Simulation summary

Crystal  Symmetry  Case  Method  Remark  Result
WGeSi  P-62m  -  PET-OMat-S (machine-learned potential)  -  lowest optical phonon frequency at Γ (imaginary shown as negative) 61.31 cm-1
Ta2W  C2/m  -  PET-OMat-S (machine-learned potential)  -  enthalpy of formation -0.1 eV atom⁻¹
KBiTi2O6  Pmm2  -  DFT-HSE06  -  cell volume per atom 13 Å³ per atom
Al2BPAs2  P3m1  external pressure of 12 GPa  DFT-r2SCAN  -  lowest optical phonon frequency at Γ (imaginary shown as negative) 53.90 cm-1
In2Sn  C2/m  -  DFT (LDA)  doubtful: it includes the strain energy of another functional's geometry  enthalpy of formation 0.0 eV atom⁻¹
HfZr2TiO8  Cmm2  -  PET-OMAD-S (machine-learned potential)  -  cell volume per atom 12 Å³ per atom
SrLi2SiTe4  I222  -  DFT (LDA)  -  computed electronic band gap 0.5 eV
Ag3ZnIn2  P4/mmm  -  r²SCAN+SOC  -  cell volume per atom 19 Å³ per atom